Simulation summary

## unsupported (001) nanosheet comprising 3 cationic layers of orthorhombic Pca21-ZrO2, polar axis c, bare, faces named by its polarization as cut
r2SCAN on r2SCAN+rVV10 geometries results
remark: not checked against measurements; the film left that phase as it relaxed, and what it became depends on the search
excess energy per surface area (mean of both faces, relative to the crystal): 1.415 J/m²
energy relative to the bulk monoclinic (P21/c) phase: 835.9 meV per cation
vacuum level at the polarization's positive face minus that at its negative face: -0.02 eV